DFT results

Calculations on C-doped tetragonal (P42/nmc) ZrO2 with C on 3.12% of anion sites and charge-compensating O vacancies on 3.12% of O sites (supercell of Zr32C2O60, σ_ij = 0 for all components) with GGA-PBEsol (remark: the same calculation in r2SCAN+rVV10 missed its lab check) yield a mean static k value at fixed strain of 44.2, a lowest principal static κ at fixed strain of 22.7, a middle principal static relative permittivity at fixed strain of 52.3 and a greatest principal value of the static relative permittivity tensor at zero strain change of 57.6.

With r2SCAN+rVV10 with PBEsol's Born charges and ε∞, we obtain for the 8-formula-unit CaTiO3 perovskite supercell with 6 Nd substituted for Ca and 6 Al for Ti (SQS (one configuration), zero-stress relaxation, SG Pm, pseudocubic a ≤ b ≤ c, single domain at 0 K, constant strain (clamped)) (remark: this method missed its lab check; r2SCAN+rVV10 overestimates undoped CaTiO3's permittivity) a mean static dielectric constant ε_0 of 27.7, a static k-value in the a direction of 31.0, a static dielectric constant along b of 26.1 and a static dielectric tensor component ε_cc of 25.9.

With LDA, we obtain for monoclinic P21/c Hf0.5Zr0.5O2 co-doped with Mg (6.25%) and Nb (12.5%) on the cation sublattice (no applied stress, one SQS realization with cell contents Hf13Zr13Nb4Mg2O64) a mean static k value at fixed strain of 19.6, a lowest principal static κ at fixed strain of 16.0, a middle principal static relative permittivity at fixed strain of 20.4 and a greatest principal value of the static relative permittivity tensor at zero strain change of 22.5.